| Compound | Symmetry | Theory | Result |
|---|---|---|---|
| monoclinic Cd2Pb2SeSTe2 | No. 6 | PET-MAD-S 1.6 (machine-learned potential) | VRH shear modulus G 14.70 GPa; Hill-averaged Young's modulus 39.54 GPa; polycrystalline Poisson's ratio ν (Hill average) 0.345; polycrystalline P-wave velocity 2.896 km/s; transverse elastic wave velocity in the polycrystal 1.409 km/s; Debye temperature (elastic) 154.9 K |
| Nb5Fe | P4/mmm | MACE-MPA-0 (machine-learned potential) | VRH shear modulus G 27.37 GPa; Hill-averaged Young's modulus 78.27 GPa; C11 268.5 GPa; C12 147.0 GPa; C13 136.8 GPa; C33 298.2 GPa |
| SrCa3S4 | Cmmm | MACE-MPA-0 (machine-learned potential) | VRH shear modulus G 36.84 GPa; Hill-averaged Young's modulus 90.50 GPa; polycrystalline Poisson's ratio ν (Hill average) 0.228; polycrystalline P-wave velocity 6.067 km/s; transverse elastic wave velocity in the polycrystal 3.600 km/s; Debye temperature (elastic) 408.4 K |
| Hf2SnSiO8 | Cmm2 | PET-OMat-S (machine-learned potential) | VRH shear modulus G 109.5 GPa; Hill-averaged Young's modulus 279.8 GPa; polycrystalline Poisson's ratio ν (Hill average) 0.278; polycrystalline P-wave velocity 6.817 km/s; transverse elastic wave velocity in the polycrystal 3.780 km/s; Debye temperature (elastic) 556.8 K |
| Sm2ZnAl | P4/mmm | PET-OMat-S (machine-learned potential) | VRH shear modulus G 26.64 GPa; Hill-averaged Young's modulus 68.75 GPa; C11 72.30 GPa; C12 42.31 GPa; C13 48.58 GPa; C33 69.11 GPa |
| orthorhombic IrCu2 | No. 63 | MACE-MPA-0 (machine-learned potential) | VRH shear modulus G 52.14 GPa; Hill-averaged Young's modulus 142.4 GPa; polycrystalline Poisson's ratio ν (Hill average) 0.366; polycrystalline P-wave velocity 4.244 km/s; transverse elastic wave velocity in the polycrystal 1.952 km/s; Debye temperature (elastic) 279.1 K |
| orthorhombic AuAgBaSe2 | No. 67 | PET-OMAD-S (machine-learned potential) | VRH shear modulus G 14.10 GPa; Hill-averaged Young's modulus 38.73 GPa; polycrystalline Poisson's ratio ν (Hill average) 0.374; polycrystalline P-wave velocity 2.929 km/s; transverse elastic wave velocity in the polycrystal 1.315 km/s; Debye temperature (elastic) 152.2 K |
| Al4B2As3Sb3 | P3m1 | PBEsol | VRH shear modulus G 29.48 GPa; Hill-averaged Young's modulus 76.87 GPa; C11 92.04 GPa; C12 45.81 GPa; C13 40.83 GPa; C33 161.8 GPa |
| hexagonal Au2Y2Te | No. 187 | MACE-MPA-0 (machine-learned potential) | VRH shear modulus G 19.76 GPa; Hill-averaged Young's modulus 54.13 GPa; C11 126.5 GPa; C12 93.31 GPa; C13 36.19 GPa; C33 81.59 GPa |
| rhombohedral TiWTaC3 | No. 146 | PET-OMAD-S (machine-learned potential) | VRH shear modulus G 143.2 GPa; Hill-averaged Young's modulus 365.9 GPa; C11 456.2 GPa; C12 151.1 GPa; C13 160.2 GPa; C33 644.9 GPa |
| trigonal Zn2In2MgSr | No. 164 | PET-OMAD-S (machine-learned potential) | VRH shear modulus G 16.24 GPa; Hill-averaged Young's modulus 43.19 GPa; C11 81.41 GPa; C12 45.77 GPa; C13 20.78 GPa; C33 58.43 GPa |
| rhombohedral Nb2TiC2 | No. 166 | MACE-MPA-0 (machine-learned potential) | VRH shear modulus G 111.6 GPa; Hill-averaged Young's modulus 294.3 GPa; C11 494.8 GPa; C12 189.3 GPa; C13 160.9 GPa; C33 435.5 GPa |